Simulation summary

According to HSE06 hybrid DFT, tetragonal CuAuIn2 in P4/mmm (at 10 GPa) has a calculated Eg of 0.0 eV. At the HISS level, rhombohedral ordered ZrSi1.5Ge0.5C2 in R3m (at 6 GPa) shows a calculated Eg of 0.0 eV. At the DD-RSH-CAM level, AgCd2AlS4 in I-42m shows a calculated Eg of 3.1 eV. According to HSE06 hybrid DFT, monoclinic ordered Sr2Mg0.5Cd0.5PAs in Pm has a calculated Eg of 1.6 eV. At the HISS level, orthorhombic Ag2HgPbSe2Te2 in Fmm2 shows a calculated Eg of 0.0 eV. At the HISS+SOC level, rhombohedral ordered Cd0.8Mg0.2S0.6Te0.4 in R3m shows a calculated Eg of 0.9 eV. At the evGW0@r2SCAN level, monoclinic Sc2GaN3 in C2/c (on the lattice of Sc2InN3) shows a calculated Eg of 2.1 eV. At the GW (G₀W₀@r2SCAN) level, Zn2Mg2SeTe3 in R3m (-1% uniaxial strain along [11-20]) shows a calculated Eg of 2.8 eV. At the HSE06 hybrid DFT level, orthorhombic ScAlRh2 in Immm shows a calculated Eg of 0.0 eV. At the GLLB-SC level, orthorhombic Mg3Hf2TiIr3Al3 in Imm2 (-0.75% biaxial strain in the (001) plane) shows a calculated Eg of 1.6 eV. At the HISS level, monoclinic ordered Sc0.25In0.25Ga0.5N in C2/m (on the lattice of ScInAl2N4) shows a calculated Eg of 3.7 eV. According to TASK, InGa2Al2As5 in I-4m2 has a calculated Eg of 1.7 eV. According to HISS, gamma-TiCu in P4/nmm (+4.5% shear strain between [100] and [001]) has a calculated Eg of 0.0 eV. At the HSE03+SOC level, tetragonal ordered Ta0.5Nb1.5Se in P4mm shows a calculated Eg of 0.0 eV. According to HSE06+D3, trigonal TiP2O6F2 in P-3m1 (-1.5% biaxial strain in the (0001) plane) has a calculated Eg of 4.2 eV. At the rMS-RPBEl level, CaLiP in P63/mmc shows a calculated Eg of 1.6 eV.